[r2SCAN meta-GGA] monoclinic In3Cu2La2 (space group C2/m): product of resistivity and electron mean free path along the least favourable axis = 27.1 ×10⁻¹⁶ Ω m²
[r2SCAN meta-GGA] cubic InPd2Mg (space group Fm-3m): per-atom electron population of the occupied Pd(4d) states = 9.5, centre of gravity of the occupied Pd 4d states with respect to the Fermi energy = -3.22 eV, per-atom electron population of the occupied In(5s) states = 1.2, centre of gravity of the occupied In 5s states with respect to the Fermi energy = -6.40 eV, per-atom electron population of the occupied In(5p) states = 2.5, centre of gravity of the occupied In 5p states with respect to the Fermi energy = -3.27 eV